First-principles data

PET-OMAD-S (machine-learned potential) predicts that Zn5SSe3Te (Imm2) has a bulk modulus of 62 GPa.

PBE predicts that TaMo (Cmmm) has a bulk modulus of 226 GPa.

GFN1-xTB (tight binding) gives monoclinic GaAl6PAs6 (Cm) a bulk modulus of 66 GPa.

r2SCAN predicts that tetragonal TiWAl6 (P4/mmm) has a bulk modulus of 137 GPa.

PET-OMat-S (machine-learned potential) gives trigonal VSi5C6 (P3m1) a bulk modulus of 205 GPa.

PBE gives bcc elemental antimony a bulk modulus of 63 GPa. Experimentally, Sb (R-3m) has a bulk modulus of 41.1 GPa (298 K).

PBEsol gives cubic NaCu2 (Fd-3m) a bulk modulus of 71 GPa.

GFN1-xTB (tight binding) gives monoclinic Ga8P7Sb (Cm) a bulk modulus of 66 GPa.

PET-OMat-S (machine-learned potential) gives MnCoSb6 (C2/m) a bulk modulus of 62 GPa.

PBE predicts that diamond-cubic Si (Fd-3m) (at 8 GPa) has a bulk modulus of 121 GPa. Measurements on Si (diamond, Fd-3m) at ambient pressure find a bulk modulus of 98 GPa.

MACE-MPA-0 (machine-learned potential) gives orthorhombic MnFe2Pd3Ni6 (Pmm2) a bulk modulus of 178 GPa.

LDA gives LaAs (F-43m) a bulk modulus of 48 GPa. Experimentally, LaAs (Fm-3m) has a bulk modulus of 92 GPa.

PET-MAD-S 1.6 (machine-learned potential) gives wurtzite indium(III) nitride a bulk modulus of 139 GPa. Experimentally, InN (P63mc) has a bulk modulus of 144 GPa (wurtzite, X-ray diffraction).

PET-MAD-S 1.6 (machine-learned potential) gives monoclinic In6PAs2Sb3 (Pm) a bulk modulus of 50 GPa.

PBE+D3 gives rhombohedral lithium bismuthate (LiBiO3) (R-3c) a bulk modulus of 100 GPa.

r2SCAN gives trigonal Te (P3221) a bulk modulus of 17 GPa. In experiments on Te (P3221), the bulk modulus is 23 GPa (298 K, isothermal).

r2SCAN gives orthorhombic In3Pb (Cmmm) a bulk modulus of 42 GPa.

PBEsol predicts that cubic Ba3NP (Pm-3m) has a bulk modulus of 43 GPa.

LDA gives cubic BaLaZr2O6 (Fm-3m) a bulk modulus of 182 GPa.

SevenNet-l3i5 (machine-learned potential) gives HfZrN2 (P-6m2) a bulk modulus of 268 GPa.

PET-OMat-S (machine-learned potential) gives rhombohedral LaY (R-3m) a bulk modulus of 30 GPa.

PET-OMAD-S+D3(BJ) (machine-learned potential) gives InGaNAs (P3m1) a bulk modulus of 92 GPa.

PBEsol predicts that cinnabar cadmium(II) telluride (at the lattice parameters of HgTe) (remark: doubtful) has a bulk modulus of 36 GPa. In experiments on unstrained CdTe (phase not stated), the bulk modulus is 42.4 GPa (298 K, adiabatic, from measured elastic constants).

PET-OMat-S (machine-learned potential) gives tetragonal CsKAgInCl6 (P4/nmm) a bulk modulus of 19 GPa.

PET-OMat-S (machine-learned potential) gives monoclinic ZrWGe2Si2 (C2) a bulk modulus of 148 GPa.

PET-OMat-S (machine-learned potential) gives cubic NiCu2 (Fm-3m) a bulk modulus of 118 GPa.

r2SCAN predicts that NbFeBi (F-43m) (on the lattice of NbFeSb) has a bulk modulus of 211 GPa.

PET-OMAD-S (machine-learned potential) gives Hf2MoN3 (P-3m1) a bulk modulus of 272 GPa.

PBEsol gives HfZrS4 (P21/m) a bulk modulus of 83 GPa.

SevenNet-0+D3(BJ) (machine-learned potential) gives trigonal LuInGa2O6 (P-3m1) a bulk modulus of 171 GPa.

SevenNet-0 (machine-learned potential) predicts that trigonal ZnHgSeTe (P3m1) has a bulk modulus of 43 GPa.

SevenNet-0 (machine-learned potential) predicts that monoclinic CdMg3O4 (Cm) has a bulk modulus of 106 GPa.